DFT results

ωB97X-D3(BJ) predicts that gaseous [(MgF2)2]⁻ (doublet, rearranged, anion of: magnesium difluoride dimer) has a Mg-Mg distance of 2.537 Å and a shortest Mg-F distance of 1.806 Å.
ωB97X-D3(BJ) gives gaseous [(MgBr2)2]⁻ (doublet, rearranged, anion of: magnesium dibromide dimer) a Mg-Mg distance of 2.963 Å and a shortest Mg-Br distance of 2.394 Å.